Simulation summary

α-cristobalite SiO2(101) surface with 4.9 single silanol groups per nm², band of the bend of OH bonded to Hf and Si (one mode per cell) at the reacting site before the step O-HfBr3* + NH3 → O-HfBr2(NH2)* + HBr (earlier: HfBr4 binds at O-H and loses Br as HBr), 1.6 nm² surface cell; PBEsol (remark: not checked against measurements); IR intensity per cell from the dynamic dipole normal to the surface: 79 km/mol